First-principles data

r²SCAN ΔSCF on r²SCAN+rVV10 geometries run on dehydrated amorphous SiO2 surface exposing strained silicon atoms and bearing 1.4 free OH groups per square nanometer, surface O atom (bonded to 2 Si, and to Al of the adsorbate; 0.4 Å below the adsorbate-free surface's top heavy atom) beside intact adsorbed AlMe3, at a coverage of 0.69/nm² (remark: its lab check passed, but had no case like this; one small patch, and a learned potential made the glass; the surface is metastable, as it has a lower form; partly dissociated, with a bond stretched by over 18%; at best metastable, as a reacted form is lower) finished: BE(O 1s) relative to E_vac of the surface prior to adsorption (single-line experimental calibration) = 538.47 eV, O 1s chemical shift referenced to the substrate's own O 1s line = 0.30 eV, O 1s initial-state shift vs. the substrate line = 0.79 eV, final-state (screening) contribution to the O 1s binding energy shift from the substrate line = -0.49 eV